(100)-oriented V5Sn surface [Cmmm, no. 65], slab thickness = 4.3 Å; LDA; work function 5.0 eV
Mg2Si [Fm-3m], In substituting for Mg, 1 in 16; LAK (remark: doubtful); ΔE_sub 1.0 eV